Computed values

Compound & Symmetry & System & Functional & Remark & Result \\
\hline
C$_{3}$MoNTi$_{3}$ & R3m, rhombohedral & -1.5% biaxial strain in the (10-10) plane & r2SCAN & - & mean atomic volume 10 Å3/atom \\
VCo3 & P63/mmc & -1.5% biaxial strain in the (0001) plane & r2SCAN & - & strain along the (0001) plane normal 0.745 % \\
ScBiS2 & C2/c & - & r2SCAN+SOC & doubtful: it includes the strain energy of another functional's geometry & heat of formation -1.4 eV/atom \\
Al$_{3}$As$_{4}$In$_{2}$P & Imm2, orthorhombic & +3% biaxial strain in the (001) plane, other dimensions held & r2SCAN+D3(BJ) & - & calculated minimum direct energy gap 1.251 eV \\
Sn3SeTe2 & C2/c & - & LDA & - & calculated E$_{gap}$ 0.0 eV \\
Co$_{6}$CuPd & Pmm2, orthorhombic & - & PET-OMat-S (machine-learned potential) & - & mean atomic volume 12 Å3/atom \\
As$_{4}$ReRh$_{3}$ & Pm, monoclinic & - & AM05 & - & density of electronic states g(E) within roughly 0.2 eV on either side of the Fermi level 0.547 states/eV per atom \\
Cr$_{6}$GaP & Pm$\bar{3}$, cubic & - & SevenNet-l3i5 (machine-learned potential) & - & aggregate compressional wave velocity V$_{P}$ 6.989 km/s; v$_{t}$ (polycrystal) 3.067 km/s; Debye temperature from elastic constants 455.9 K \\
Cs$_{2}$SiF$_{6}$ (cesium hexafluorosilicate) & Fm$\bar{3}$m, cubic & -1% biaxial strain in the (111) plane & HSE06 & - & calculated minimum direct energy gap 9.146 eV; E(ε) − E(0) 0.314 meV per atom; half-trace of the in-plane stress tensor (compression negative) -0.262 GPa \\
MnSe$_{4}$Ti & C2/m, monoclinic & - & r2SCAN+rVV10 & - & bulk modulus K 35 GPa \\
AsP$_{3}$S$_{8}$Se$_{8}$Tl$_{4}$ & C2, monoclinic & - & r2SCAN & - & heat of formation -0.2 eV/atom \\
Hf2NbSb & Ama2 & - & PET-OMAD-S (machine-learned potential) & - & Hill shear modulus 52.02 GPa; Young's modulus (Voigt–Reuss–Hill average) 137.1 GPa; Voigt-Reuss-Hill Poisson ratio ν$_{VRH}$ 0.318; aggregate compressional wave velocity V$_{P}$ 4.031 km/s; v$_{t}$ (polycrystal) 2.083 km/s; Debye temperature from elastic constants 256.7 K \\
As$_{3}$P$_{2}$SbSc$_{3}$Y$_{3}$ & Cm, monoclinic & - & HSE06 & - & density of electronic states g(E) within roughly 0.4 eV on either side of the Fermi level 0.086 states/eV per atom \\
CrFeSi$_{2}$ & Fm$\bar{3}$m, cubic & - & r2SCAN & - & net magnetic moment μ 0.4 μB/atom \\
CsRbNaYCl6 & F-43m & -1.6% biaxial strain in the (001) plane & PBEsol & - & E(ε) − E(0) 2.930 meV per atom; half-trace of the in-plane stress tensor (compression negative) -0.903 GPa \\
C$_{3}$H$_{9}$ClPb & P2$_{1}$/m, monoclinic & - & HSE06+D3 & - & mean atomic volume 12 Å3/atom \\